Calculated properties

* Mg4ZnO5 in R-3m: HSE06+BSE binding energy E_bind of the lowest momentum-direct exciton 0.654 eV, refractive index n at 589 nm with electron-hole interaction 1.862
* hexagonal AuRhO2 in P6_3/mmc, no. 194: LDA+U reciprocal of the direction-averaged inverse hole effective mass 3.407 m₀
* monoclinic Y6P3TeS2 in C2/m, no. 12: DFT (LDA) (remark: doubtful: it includes the strain energy of another functional's geometry) Y2PTe–Y2PS mixing energy (R-3m endmembers as reference) 34.72 meV/atom
* triclinic ordered Si0.625Ge0.375 in P1, no. 1: TPSS DOS within ~0.4 eV of E_F 0.151 states/eV per atom
* Ca3ZnN2O in P4/mmm: PET-OMAD-S (machine-learned potential) compression modulus 90 GPa
* tetragonal CaPtTe in I4_1md, no. 109: WC cell volume per atom 24.5 Å³/atom
* Y2SnGe in Pm: DFT (PBEsol) DOS within ~0.4 eV of E_F 0.530 states/eV per atom, ω_max(Γ) of the simulation cell 200.2 cm-1, YSn–YGe mixing energy (Cmcm endmembers as reference) 28.02 meV/atom
* trigonal InGa3Te2S2 in P3m1, no. 156, +2.25% shear deformation between [1-100] and [11-20]: DFT (LDA) elastic strain energy 1.016 meV/atom, τ 0.570 GPa
* tetragonal CaZn2Ga4 in I4/mmm, no. 139: BEEF-vdW cell volume per atom 19.8 Å³/atom
* orthorhombic TiRhPdCu in Pmmm, no. 47: DFT (PBEsol) polycrystalline shear wave velocity 3.095 km/s, Debye temperature derived from elastic moduli 432.8 K
* cubic Ac4SeS3Cl4 in P-43m, no. 215: DFT (r2SCAN) static dielectric constant ε_0 12.1
* Mg4S2SeTe in I-42m: DFT (r2SCAN) (remark: without LO-TO splitting) highest optical phonon frequency at Γ 318 cm-1